First-principles data

formula & space group & system & functional & remark & result \\
\hline
InGa3S4Te2 & Cm & - & GGA-PBEsol & - & one-third of the trace of the high-frequency dielectric tensor 6.713; directionally averaged long-wavelength refractive index 2.591 \\
cubic SrAg5 & F-43m & fixed LaAg5 cell & GGA-PBEsol & - & intrinsic resistivity at 300 K 15.1 μΩ cm \\
LaAlCl6 & Fm-3m & - & PBEsol+SOC & - & heat of formation -1.88 eV per atom \\
tetragonal Pd7In & I4/mmm & - & PET-OMAD-S (machine-learned potential) & without LO-TO splitting & highest Γ-point phonon frequency 220 cm-1 \\